DFT results

formula & symmetry & system & functional & remark & result \\
\hline
Al3PTe2 & I4/mmm & - & HSE06 & doubtful: it relaxed to a cell whose proportions differ from the given one's by over 8% & bulk modulus 30 GPa \\
SnBa3S4 & Pmm2 & at 4 GPa & HSE06 & - & calculated smallest direct gap 1.613 eV \\